DFT results

HSE06+D3 gives Hf₄ZrSSe₉ (space group #8) a theoretical band gap of 1.16 eV.
DFT (r2SCAN) predicts that Sc₂Zr₃Co₂ (space group #12) (external pressure of 1.5 GPa) has a mean atomic volume of 19.3 Å^3/atom.
SCC-DFTB+LJ (tight binding) predicts that C₁₈H₁₀S₄ (space group #2) (remark: doubtful) has a hole effective mass (harmonic mean over directions) of 2.481 m_e.
DFT-PBEsol predicts that bismuth antimonate (space group #141) has a formation energy from the elements of -1.25 eV per atom.